Calculated properties

ordered Mg0.75Hg0.25S0.75Se0.25 in Pm | PET-OMat-S+D3(BJ) (machine-learned potential) | cell volume per atom 24 Å^3/atom